| Formula | Symmetry | Case | Functional | Remark | Result |
|---|---|---|---|---|---|
| ordered Hf0.75Ti0.25C | Pmmm | - | DFT-PBEsol | - | lowest optical phonon at the zone centre (negative if imaginary) 144.4 cm⁻¹; electron-phonon coupling constant λ 0.203; electrons' mean free path at 300 K 19.05 nm |
| Pt2Si | I4/mmm | -1.2% biaxial strain in the (100) plane | DFT-HSE06 | - | density of states within about 0.2 eV of the Fermi level 0.213 states/eV per atom; mean Fermi velocity 12.06 10⁵ m/s; energy relative to the unstrained cell 4.386 meV/atom; mean in-plane stress, positive in tension -3.805 GPa |
| ordered BaMg0.5Cd1.5Ge2 | C222 | - | DFT-PBEsol | without LO-TO splitting | top optical phonon 238 cm-1 |
| Sn2PbSiO8 | Imm2 | - | DFT-PBEsol | - | bulk modulus 187 GPa |
| Zr-Ir-Cd compound Zr2Ir3Cd2 | R-3m | +2.4% strain along [1-100], no Poisson relaxation | r2SCAN+SOC | - | density of states within about 0.2 eV of the Fermi level 0.468 states/eV per atom |
| Cu2SiSeTe2 | Cmc21 | - | PET-OMat-S (machine-learned potential) | - | lowest optical phonon at the zone centre (negative if imaginary) 36.04 cm⁻¹; mean lattice thermal conductivity at 300 K 3.247 W/(m K); mean lattice thermal conductivity at 300 K with a single isotope of each element 3.294 W/(m K) |
| Ti-Ag-Al compound TiAgAl | P6_3/mmc | - | DFT-PBEsol | - | volume 16.1 Å³/atom |
| molybdenum tin carbide Mo2SnC | P-6m2 | - | DFT-PBEsol | - | resistivity times mean free path, ρλ (mean over directions) 7.845 10⁻¹⁶ Ω m²; resistivity times mean free path, ρλ (in the basal plane) 6.672 10⁻¹⁶ Ω m²; resistivity times mean free path, ρλ (along c) 12.10 10⁻¹⁶ Ω m²; Poisson's ratio (Hill average) 0.291; longitudinal speed of sound in a polycrystal 6.049 km/s; transverse speed of sound in a polycrystal 3.282 km/s |